With SevenNet-l3i5 (machine-learned potential), we obtain for the (10-10) surface plane of AlSiO3 (P-31m, #162) (12.3-Å-thick slab) a surface energy σ of 1.23 J/m^2.

With DFT (PBEsol), we obtain for germanium replacing indium (site 2 of 6) in In2NP (P3m1, #156) (1 of 18 replaced) (remark: doubtful) a ΔE_sub of -0.39 eV.

Calculations on the (110) surface plane of Cu7Ag3 (Pmmm, #47) (4.0-Å-thick slab) with DFT (PBEsol) (remark: doubtful: the cells may differ in a second way, such as a distortion that only some of them made, so their differences needn't come from the stated change) yield a surface energy σ of 1.43 J/m^2.

Calculations on FeMn2S4 (Cm) with HISS yield a largest single-site spin moment (m_max) of 4.144 μB.